Simulation summary

When magnesium replacing aluminum (site 3 of 3) in monoclinic Ga5Al3N6P2 (space group Cm, monoclinic) (1 of 6 replaced) is calculated with r²SCAN, the lattice parameter along the a axis is 12.57 Å, the lattice constant b is 3.279 Å, the unit-cell edge length c is 11.66 Å, the avg. dopant–NN distance (3 neighbors) is 2.081 Å and the ΔV/V (per-atom volumes) is 0.566 %.
In experiments on In3Se4 (R-3m), a = 3.964, c = 39.59 Å (layered rhombohedral). When rhombohedral In3Se4 (space group R-3m, rhombohedral) is calculated with r2SCAN+rVV10, the lattice parameter along the a axis is 4.003 Å and the unit-cell edge length c is 38.10 Å.
We ran r²SCAN on hexagonal ScZrSnC (space group P6_3mc, hexagonal) and found that its lattice parameter along the a axis is 3.374 Å, its unit-cell edge length c is 14.71 Å, its theoretical density is 6.112 g/cm³, its average nearest-neighbor distance is 2.505 Å and its closest atom–atom distance is 2.296 Å.
When hafnium replacing molybdenum (site 2 of 2) in tetragonal WMo4Rh5 (space group P4/mmm, tetragonal) (doped with 12.5% hafnium) is calculated with r²SCAN, the lattice parameter along the a axis is 2.749 Å, the unit-cell edge length c is 19.50 Å, the avg. dopant–NN distance (12 neighbors) is 2.796 Å and the ΔV/V (per-atom volumes) is 1.500 %.
We ran PBEsol on FePt5 (space group P4/mmm) and found that its lattice parameter along the a axis is 2.736 Å, its unit-cell edge length c is 11.62 Å, its theoretical density is 19.69 g/cm³, its average nearest-neighbor distance is 2.680 Å and its closest atom–atom distance is 2.625 Å.
When silver replacing nickel in tetragonal Ir2Ni (space group I4/mmm, tetragonal) (1 of 9 replaced) is calculated with PBEsol, the lattice parameter along the a axis is 2.687 Å, the unit-cell edge length c is 10.92 Å, the avg. dopant–NN distance (12 neighbors) is 2.677 Å and the ΔV/V (per-atom volumes) is 1.845 %.
When phosphorus replacing sulfur (site 1 of 2) in orthorhombic Pb5S3Se2 (space group Fmmm, orthorhombic) (1 of 9 replaced) is calculated with r²SCAN, the lattice parameter along the a axis is 6.052 Å, the lattice constant b is 6.030 Å, the unit-cell edge length c is 30.29 Å, the avg. dopant–NN distance (6 neighbors) is 2.958 Å and the ΔV/V (per-atom volumes) is -0.692 %.
When manganese replacing titanium in Ruddlesden-Popper strontium orthotitanate (space group I4/mmm, tetragonal) (1 of 5 replaced) is calculated with r²SCAN, the lattice parameter along the a axis is 3.865 Å, the unit-cell edge length c is 12.57 Å, the avg. dopant–NN distance (6 neighbors) is 1.911 Å and the ΔV/V (per-atom volumes) is -1.290 %.
We ran PBEsol on orthorhombic EuNiSi2 (space group Cmcm, orthorhombic) (remark: not the ground state) and found that its lattice parameter along the a axis is 4.084 Å, its lattice constant b is 16.30 Å, its unit-cell edge length c is 3.992 Å, its theoretical density is 6.668 g/cm³, its average nearest-neighbor distance is 2.470 Å and its closest atom–atom distance is 2.266 Å.
We ran r²SCAN on tetragonal WPt5Zn4 (space group P4/mmm, tetragonal) and found that its lattice parameter along the a axis is 2.809 Å, its unit-cell edge length c is 18.27 Å, its theoretical density is 16.38 g/cm³, its average nearest-neighbor distance is 2.689 Å and its closest atom–atom distance is 2.665 Å.
We ran r²SCAN on orthorhombic Ta2VRu5 (space group Pbam, orthorhombic) and found that its lattice parameter along the a axis is 5.344 Å, its lattice constant b is 10.34 Å, its unit-cell edge length c is 4.226 Å, its theoretical density is 13.06 g/cm³, its average nearest-neighbor distance is 2.551 Å and its closest atom–atom distance is 2.480 Å.
We ran r²SCAN on monoclinic Y4Ir2Pd (space group C2/m, monoclinic) and found that its lattice parameter along the a axis is 8.370 Å, its lattice constant b is 4.833 Å, its unit-cell edge length c is 8.373 Å, its theoretical density is 8.805 g/cm³, its average nearest-neighbor distance is 2.935 Å and its mean Ir–neighbor distance (8 nearest neighbors) is 2.960 Å.
We ran r²SCAN on aluminum replacing gallium in cubic Sc6Ga2N (space group Fm-3m, cubic) (1 of 8 replaced) and found that its lattice parameter along the a axis is 8.787 Å, its avg. dopant–NN distance (12 neighbors) is 3.112 Å and its ΔV/V (per-atom volumes) is 0.414 %.
We ran r²SCAN on triclinic Rh2Ga5 (space group P-1, triclinic) and found that its lattice parameter along the a axis is 4.753 Å, its lattice constant b is 6.953 Å and its unit-cell edge length c is 7.358 Å.
We ran r²SCAN on silicon replacing indium in trigonal InAlB4N6 (space group P3m1, trigonal) (1 of 4 replaced) and found that its lattice parameter along the a axis is 2.763 Å, its unit-cell edge length c is 14.34 Å, its avg. dopant–NN distance (4 neighbors) is 1.891 Å and its ΔV/V (per-atom volumes) is -1.863 %.
When sulfur replacing nitrogen (next to 1 Hf, 1 Ti and 4 Zr) in tetragonal Hf2ZrTiN4 (space group P4mm, tetragonal) (1 of 16 replaced) is calculated with r²SCAN, the lattice parameter along the a axis is 3.208 Å, the unit-cell edge length c is 9.032 Å, the avg. dopant–NN distance (6 neighbors) is 2.420 Å and the ΔV/V (per-atom volumes) is 3.297 %.
We ran r²SCAN on Au3InBi (space group P3m1) and found that its lattice parameter along the a axis is 4.638 Å, its unit-cell edge length c is 6.231 Å, its theoretical density is 13.09 g/cm³, its average nearest-neighbor distance is 2.803 Å and its mean Bi–neighbor distance (11 nearest neighbors) is 3.245 Å.
When trigonal GaB3N3P (space group P3m1, trigonal) is calculated with HSE06, the lattice parameter along the a axis is 2.882 Å, the unit-cell edge length c is 9.608 Å, the theoretical density is 4.209 g/cm³, the average nearest-neighbor distance is 1.670 Å and the closest atom–atom distance is 1.547 Å.
We ran r²SCAN on copper replacing manganese in tetragonal MnFeIr2Co2Ga2 (space group P-4m2, tetragonal) (1 of 4 replaced) and found that its lattice parameter along the a axis is 4.173 Å, its unit-cell edge length c is 5.898 Å, its avg. dopant–NN distance (8 neighbors) is 2.536 Å and its ΔV/V (per-atom volumes) is 0.094 %.
We ran r²SCAN on iron replacing cobalt in orthorhombic Ca2CoNiN2 (space group Pmmm, orthorhombic) (1 of 4 replaced) (remark: doubtful: the cells may be in different spin or electronic states, so their differences needn't come from the stated change) and found that its lattice parameter along the a axis is 3.604 Å, its lattice constant b is 3.547 Å, its unit-cell edge length c is 6.998 Å, its avg. dopant–NN distance (2 neighbors) is 1.854 Å and its ΔV/V (per-atom volumes) is 2.679 %.
We ran r²SCAN on monoclinic AuTeSe (space group P2/c, monoclinic) and found that its lattice parameter along the a axis is 8.576 Å, its lattice constant b is 4.432 Å and its unit-cell edge length c is 9.857 Å.
When monoclinic PdNb2S6 (space group C2/m, monoclinic) is calculated with r2SCAN+D3(BJ), the lattice parameter along the a axis is 11.79 Å, the lattice constant b is 3.271 Å, the unit-cell edge length c is 9.927 Å, the theoretical density is 4.657 g/cm³, the average nearest-neighbor distance is 2.397 Å and the lattice parameter β (conventional cell) is 115.5 degrees.
When Li substituting for Ni in NiCr2O4 (space group I41/amd) (1 in 4) is calculated with PBEsol (remark: doubtful), the lattice parameter along the a axis is 5.807 Å, the unit-cell edge length c is 8.215 Å, the avg. dopant–NN distance (4 neighbors) is 1.950 Å and the ΔV/V (per-atom volumes) is 0.087 %.
We ran r²SCAN on Sc substituting for Y in CaYPd5Si2 (space group P4/mmm) (1 in 4) and found that its lattice parameter along the a axis is 4.144 Å, its unit-cell edge length c is 8.882 Å, its avg. dopant–NN distance (16 neighbors) is 3.128 Å and its ΔV/V (per-atom volumes) is -0.781 %.